Calculated properties

Formula  Symmetry  System  Functional  Result
orthorhombic CsHO  Cmc2_1  -  DFT-r2SCAN  static k value 11.7
monoclinic N2S3O  Cc  at 4 GPa  r2SCAN+D3(BJ)  longest center-to-vertex distance in the N coordination polyhedron 1.628 Å; relative volume change -16.66 %
trigonal HfTi3Ga2N2  P3m1  -  DFT-PBEsol  mean atomic volume 13.3 A^3/atom
rhombohedral Hf2AlC  R-3m  -  SCAN+rVV10  density of electronic states g(E) within roughly 0.2 eV on either side of the Fermi level 0.242 states/eV per atom; avg. Fermi velocity vF 6.389 10⁵ m/s